First-principles data

According to HSE06 ΔSCF on r2SCAN geometries, an In atom (neighbours O at 2.05, 2.12, 2.16, 2.18 and 2.23 Å; nearest metal Ga at 2.99 Å) in amorphous In-Ga-O with In:Ga = 3:1 (defect-free quenched configuration #1) (remark: not checked against measurements; a learned potential made the glass) has a core-level In 3d binding-energy shift (relative to its element's mean in the defect-free film) of 0.16 eV. At the LAK ΔSCF on r2SCAN geometries level, an In atom (with a share of the trapped electrons; neighbours O at 2.17, 2.19, 2.28, 2.28 and 2.41 Å; nearest metal Zn at 2.83 Å; 2.04 Å from the defect) at an O vacancy (charge 0; the missing O was bonded to 2 In and 3 Zn; nearest metals Zn at 2.0 Å, In at 2.0 Å, Zn at 2.1 Å, In at 2.2 Å and Zn at 2.5 Å) in amorphous In-Zn-O with In:Zn = 1:2 (remark: not checked against measurements; a learned potential made the glass; it may ionize in a larger cell) shows a core-level In 3d binding-energy shift (relative to its element's mean in the defect-free film) of -0.65 eV. According to HSE06 ΔSCF on r2SCAN geometries, an In atom (neighbours O at 2.02, 2.05, 2.12 and 2.22 Å; nearest metal Zn at 3.28 Å; 3.05 Å from the defect) at an O vacancy (charge +2; the missing O was bonded to 3 In and 1 Ga; nearest metals In at 2.1 Å, Ga at 2.3 Å, In at 2.5 Å, In at 3.0 Å and Ga at 3.3 Å) in amorphous InGaZnO4 (remark: not checked against measurements; a learned potential made the glass; includes a lasting rearrangement of the glass; without the cell's charged background, about 0.2 eV higher per unit of positive charge) has a core-level In 3d binding-energy shift (relative to its element's mean in the defect-free film) of 0.47 eV. At the r2SCAN ΔSCF on HSE06 geometries level, an In atom (bonded to 5 O at 2.04 to 2.27 Å; 2.3 Å from the defect's centre; 3.4 Å into the amorphous InGa3Zn2O8 from the interface) at an O vacancy (charge +2; 4.1 Å into the amorphous InGa3Zn2O8 from the interface) in a stack of a-HfO₂ on a-InGa₃Zn₂O₈ (remark: atoms' shifts narrowly missed their lab check; one small model of the interface; includes a wider rearrangement of the stack; atoms move off their sites) shows a core-level In 3d binding-energy shift (relative to the mean line inside the amorphous InGa3Zn2O8 without the defect) of 0.89 eV. At the r2SCAN ΔSCF level, an In atom (neighbours O at 2.12, 2.13, 2.18, 2.20 and 2.34 Å; H at 1.86 Å; nearest metal In at 3.04 Å; 1.86 Å from the defect) at interstitial H (charge -1; as H on metal; nearest metals In at 1.9 Å, In at 2.0 Å, Ga at 2.6 Å, Ga at 3.1 Å and In at 3.1 Å) in amorphous In-Ga-Zn oxide (In:Ga:Zn = 2:2:1) (remark: not checked against measurements; a learned potential made the glass; usually not the lowest form at this charge; without the cell's charged background, about 0.2 eV higher per unit of positive charge) shows a core-level In 3d binding-energy shift (relative to its element's mean in the defect-free film) of -0.24 eV. According to PBEsol ΔSCF on r2SCAN geometries, the N-H pair (N_O–Hᵢ) in bixbyite In₂O₃ (Ia3̄, cubic) (charge 0, atom: In with 5 O at 2.14 to 2.28 Å and 1 N at 2.20 Å, 2.2 Å from the defect) (remark: such values missed their lab check, which had only other elements) has a core-level In 3d binding-energy shift (relative to the same site in the perfect crystal) of -0.17 eV and a core-level In 3d binding-energy shift (relative to the mean over In's sites in the perfect crystal) of -0.16 eV. According to r2SCAN ΔSCF, an In atom (with a share of the trapped electrons; neighbours O at 2.08, 2.19, 2.29, 2.49 and 2.51 Å; nearest metal Ga at 2.62 Å; 2.97 Å from the defect) at interstitial H (charge -1; as a hydroxyl; nearest metals In at 2.8 Å, In at 2.8 Å, In at 2.9 Å, In at 3.0 Å and In at 3.1 Å) in amorphous multicomponent oxide with In, Ga and Zn cations in a mole ratio of 2:1:1 (remark: not checked against measurements; a learned potential made the glass; it may ionize in a larger cell; metals trap two of the electrons, and in HSE06 such forms are almost never as stable as charge +1; includes a lasting rearrangement of the glass; without the cell's charged background, about 0.2 eV higher per unit of positive charge) has a core-level In 3d binding-energy shift (relative to its element's mean in the defect-free film) of -0.44 eV. At the r2SCAN ΔSCF level, an In atom (with a share of the trapped electrons; neighbours O at 2.09, 2.23 and 2.27 Å; nearest metal In at 2.90 Å; 3.72 Å from the defect) at interstitial H (charge -1; as a hydroxyl; nearest metals Zn at 2.3 Å, Ga at 2.4 Å, Zn at 2.7 Å, In at 2.8 Å and Ga at 2.8 Å) in amorphous multicomponent oxide with In, Ga and Zn cations in a mole ratio of 3:1:2 (remark: not checked against measurements; a learned potential made the glass; it may ionize in a larger cell; metals trap two of the electrons, and in HSE06 such forms are almost never as stable as charge +1; includes a lasting rearrangement of the glass; without the cell's charged background, about 0.2 eV higher per unit of positive charge) shows a core-level In 3d binding-energy shift (relative to its element's mean in the defect-free film) of -0.38 eV.